Calculated properties

According to r²SCAN, Sc4AsTeSe3 in P1, triclinic (P1 ordering) has a density ρ of 4.851 g/cm³, a mean nearest-neighbor separation of 2.671 Å, a cell parameter a of 6.751 Å, a b lattice parameter of 6.767 Å and a c-axis length of 10.35 Å.

According to HSE06, NaLi2Rh3Se6 in R-3, rhombohedral has a density ρ of 6.017 g/cm³, a mean nearest-neighbor separation of 2.576 Å, a cell parameter a of 6.477 Å, a c-axis length of 18.67 Å and a mean distance d_avg of the 6 nearest atoms from the Se site of 2.672 Å.